First-principles data

Formula  Space group  Method  Computed bandgap [eV]  measured
RbW₂O₅  Pnma  DFT (r2SCAN)  0.0  -
BaFeO4  Pnma  hybrid DFT (HSE06)  3.3  -
TaNb₂WSe₈  Imm2  vdW-DF-cx  0.0  -
SrAl4O7  C2/c  hybrid DFT (HSE06)  5.5  SrAl4O7 (C2/c): optical gap = 5.11 eV (powder, doped with 15% Dy3+, combustion synthesis, UV absorption)
Si2O3S  C2/m  hybrid DFT (HSE06)  6.3  -
FrMgSb  P4/nmm  DFT (r2SCAN)  1.2  -
LiCd₂In₅As₄Te₄  P4̄2₁m  hybrid DFT (HSE06)  0.4  -
Mg₂TlSn₂As₅  P1  DFT (r2SCAN)  0.3  -
BeGeAsP  Cc  hybrid DFT (HSE06)  1.4  -
Mo₅InB₅  Cmcm  DFT (r2SCAN)  0.0  -
Sr₇CuPd₈F₄₈  P1̄  hybrid DFT (HSE06)  3.5  -
HfTa2O7  Cm  hybrid DFT (HSE06)  4.4  -
ScIn₇O₁₂  R3̄  hybrid DFT (HSE06)  3.1  -
NaAlSiTeSe₂S  P1  hybrid DFT (HSE06)  2.8  -
NbGaGe  Fdd2  DFT (r2SCAN)  0.0  -
Sr₃P₄O₁₃ (tristrontium tetraphosphate)  P1̄  DFT (r2SCAN)  6.1  -
FeZr₄Ru₃Te₄  I4̄2m  r²SCAN+rVV10  1.3  -
CdAl₂SiN₄  Cmc2₁  hybrid DFT (HSE06)  3.6  -
NiHf₁₁O₂₄  P1̄  hybrid DFT (HSE06)  2.2  -
Mn₃In₂Cl₈  C2/m  hybrid DFT (HSE06)  3.4  -
Zr₉Ga₂C₆  P2/m  DFT (r2SCAN)  0.0  -
YZr2N  Cmmm  DFT (r2SCAN)  0.0  -
La₃Ru₄Ge₄  I4/mmm  DFT (r2SCAN)  0.0  -
K₃TeF  Pm3̄m  hybrid DFT (HSE06)  3.5  -